Calculated properties

A neutral missing Se atom (site 2 of 3) in a sheet of Pt2Hf2S3Se5 (calculated in a cell of 36 atoms) was studied in HSE06, where its calculated largest energy gap near the Fermi level equals 1.305 eV and its calculated energy gap between occupied and unoccupied states equals 1.305 eV. Within PBEsol, Ag7Cu (space group I4/mmm) is found to have a D(E) averaged from about 0.4 eV below to about 0.4 eV above E_F of 0.280 states/eV per atom. Within r2SCAN, the neutral Ca self-interstitial in tetragonal Y2La9Ca (space group P4/mmm) (calculated in a cell of 24 atoms) is found to have a D(E) averaged from about 0.4 eV below to about 0.4 eV above E_F of 1.200 states/eV per atom. Within PBEsol, a neutral missing Na atom (site 1 of 2) in rhombohedral TlLiNa2Cl6 (space group R3) (calculated in a cell of 40 atoms) is found to have a total spin moment per cell of 1 μB.